Computed values

When a Te_P center in InP (net charge +1 e) is calculated with hybrid DFT (HSE06), the direction-independent on-site spring constant k of tellurium is 7.7 eV/Å².
When a Te_C center in 3C-CSi (+1 charge state with 1 unpaired e⁻) is calculated with DFT (r2SCAN), the direction-independent on-site spring constant k of tellurium is 25.3 eV/Å².